Computed values

Compound	Symmetry	Case	Functional	Result
Er5Si3	P63/mcm	-	r2SCAN	300 K resistivity of 8-nm-wide square nanowires from r2SCAN, corrected for spin-orbit interaction where applicable 147.9 μΩ cm; τ_Drude(300 K) 12.0 fs; phonon contribution to the resistivity at 77 K from Ziman's formula with the r2SCAN functional and any spin-orbit coupling (SOC) correction 20.84 μΩ cm; plasma energy ħω_p (r2SCAN) 1.92 eV; temperature coefficient of the phonon-limited resistivity at 300 K (r2SCAN, with any spin-orbit correction) 0.355 % per K; maximum-to-minimum directional resistivity ratio from r2SCAN with any spin-orbit coupling correction 1.07
Pd4S	P-421c	-	r2SCAN	300 K resistivity of 8-nm-wide square nanowires from r2SCAN, corrected for spin-orbit interaction where applicable 66.4 μΩ cm; τ_Drude(300 K) 11.4 fs; phonon contribution to the resistivity at 77 K from Ziman's formula with the r2SCAN functional and any spin-orbit coupling (SOC) correction 10.74 μΩ cm; plasma energy ħω_p (r2SCAN) 2.67 eV; temperature coefficient of the phonon-limited resistivity at 300 K (r2SCAN, with any spin-orbit correction) 0.357 % per K; maximum-to-minimum directional resistivity ratio from r2SCAN with any spin-orbit coupling correction 2.07
CaY2Se3	P-3m1	-	r2SCAN	300 K resistivity of 8-nm-wide square nanowires from r2SCAN, corrected for spin-orbit interaction where applicable 72.1 μΩ cm; τ_Drude (300 K, r2SCAN, SOC-corrected where applicable) 7.0 fs; phonon-limited electrical resistivity at 77 K from the Ziman formula 13.73 μΩ cm; Drude plasma energy at the r2SCAN level, with any correction for the spin-orbit interaction 3.11 eV; temperature coefficient of the phonon-limited resistivity at 300 K (r2SCAN, with any spin-orbit correction) 0.349 % per K; maximum-to-minimum directional resistivity ratio from r2SCAN with any spin-orbit coupling correction 6.38
YZr4N4	C2/m	spin-orbit: if heavy	r2SCAN	300 K resistivity of 8-nm-wide square nanowires from r2SCAN, corrected for spin-orbit interaction where applicable 57.4 μΩ cm
Zr3NbC4	Pm-3m	spin-orbit: if heavy	r2SCAN	300 K resistivity of 8-nm-wide square nanowires from r2SCAN, corrected for spin-orbit interaction where applicable 33.1 μΩ cm
Y4N3	R-3m	-	r2SCAN	300 K resistivity of 8-nm-wide square nanowires from r2SCAN, corrected for spin-orbit interaction where applicable 42.5 μΩ cm; τ_Drude (300 K, r2SCAN, SOC-corrected where applicable) 20.4 fs; phonon contribution to the resistivity at 77 K from Ziman's formula with the r2SCAN functional and any spin-orbit coupling (SOC) correction 2.26 μΩ cm; plasma energy ħω_p (r2SCAN) 2.84 eV; temperature coefficient of the phonon-limited resistivity at 300 K (r2SCAN, with any spin-orbit correction) 0.437 % per K; maximum-to-minimum directional resistivity ratio from r2SCAN with any spin-orbit coupling correction 6.03
ZrMoGe	Pnma	-	r2SCAN	300 K resistivity of 8-nm-wide square nanowires from r2SCAN, corrected for spin-orbit interaction where applicable 55.0 μΩ cm; τ_Drude (300 K, r2SCAN, SOC-corrected where applicable) 13.8 fs; phonon contribution to the resistivity at 77 K from Ziman's formula with the r2SCAN functional and any spin-orbit coupling (SOC) correction 5.10 μΩ cm; plasma energy ħω_p (r2SCAN) 2.99 eV; temperature coefficient of the phonon-limited resistivity at 300 K (r2SCAN, with any spin-orbit correction) 0.372 % per K; maximum-to-minimum directional resistivity ratio from r2SCAN with any spin-orbit coupling correction 1.68
Ti2ZnN	P63/mmc	spin-orbit: if heavy	r2SCAN	300 K resistivity of 8-nm-wide square nanowires from r2SCAN, corrected for spin-orbit interaction where applicable 41.1 μΩ cm
FeB-type TiB	-	-	r2SCAN	300 K resistivity of 8-nm-wide square nanowires from r2SCAN, corrected for spin-orbit interaction where applicable 14.8 μΩ cm; τ_Drude (300 K, r2SCAN, SOC-corrected where applicable) 15.5 fs; phonon-limited electrical resistivity at 77 K from the Ziman formula 0.73 μΩ cm; Drude plasma energy at the r2SCAN level, with any correction for the spin-orbit interaction 4.48 eV; temperature coefficient of the phonon-limited resistivity at 300 K (r2SCAN, with any spin-orbit correction) 0.467 % per K; maximum-to-minimum directional resistivity ratio from r2SCAN with any spin-orbit coupling correction 2.56
La5AsS4	I4/mmm	-	r2SCAN	300 K resistivity of 8-nm-wide square nanowires from r2SCAN, corrected for spin-orbit interaction where applicable 36.5 μΩ cm; τ_Drude (300 K, r2SCAN, SOC-corrected where applicable) 9.9 fs; phonon contribution to the resistivity at 77 K from Ziman's formula with the r2SCAN functional and any spin-orbit coupling (SOC) correction 3.93 μΩ cm; Drude plasma energy at the r2SCAN level, with any correction for the spin-orbit interaction 4.72 eV; phonon-limited temperature coefficient of resistivity α (300 K) 0.356 % per K; maximum-to-minimum directional resistivity ratio from r2SCAN with any spin-orbit coupling correction 1.11
Li3CaGa2	C2/m	-	r2SCAN	300 K resistivity of 8-nm-wide square nanowires from r2SCAN, corrected for spin-orbit interaction where applicable 31.8 μΩ cm; τ_Drude (300 K, r2SCAN, SOC-corrected where applicable) 9.5 fs; phonon contribution to the resistivity at 77 K from Ziman's formula with the r2SCAN functional and any spin-orbit coupling (SOC) correction 7.35 μΩ cm; Drude plasma energy at the r2SCAN level, with any correction for the spin-orbit interaction 3.62 eV; temperature coefficient of the phonon-limited resistivity at 300 K (r2SCAN, with any spin-orbit correction) 0.358 % per K; maximum-to-minimum directional resistivity ratio from r2SCAN with any spin-orbit coupling correction 3.45
Zr3N	R-3c	-	r2SCAN	300 K resistivity of 8-nm-wide square nanowires from r2SCAN, corrected for spin-orbit interaction where applicable 58.4 μΩ cm; τ_Drude (300 K, r2SCAN, SOC-corrected where applicable) 7.9 fs; phonon contribution to the resistivity at 77 K from Ziman's formula with the r2SCAN functional and any spin-orbit coupling (SOC) correction 8.74 μΩ cm; Drude plasma energy at the r2SCAN level, with any correction for the spin-orbit interaction 3.07 eV; temperature coefficient of the phonon-limited resistivity at 300 K (r2SCAN, with any spin-orbit correction) 0.386 % per K; maximum-to-minimum directional resistivity ratio from r2SCAN with any spin-orbit coupling correction 1.65